Computed values

Formula; Space group; System; Method; Result
CrC; Fm-3m; -2% biaxial strain in the (001) plane; DFT-PBEsol; "density of states within about 0.2 eV of the Fermi energy 1.027 states/eV per atom; average Fermi velocity 3.033 10⁵ m/s; strain energy per atom 15.78 meV atom⁻¹; average in-plane stress (tensile positive) -16.09 GPa"
Ti2Se3Te; P3m1; in the unit cell of Mo2Se3Te; r2SCAN+rVV10; density of states within about 0.2 eV of the Fermi energy 0.490 states/eV per atom
GeH3Cl; Cmc2_1; -; DFT (LDA); CBM effective mass 0.55 m_e
Y4FeRuCo2; Pm; -; DFT-PBEsol; magnetization M 0.25 μB per atom